DFT results

Compound, Symmetry, Case, Functional, Volume [Å³ per atom]
As2Mn3Ru3Si, "P-62m, No. 189", -, r²SCAN, 14.3
BNi3W2, "P6_3/mmc, No. 194", nonmagnetic calculation, r²SCAN, 11.1
IrNaS6Sn2, "C2/m, No. 12", -, PBE, 24.9
Mn2O5P, "C2/c, No. 15", -, HSE06, 11.5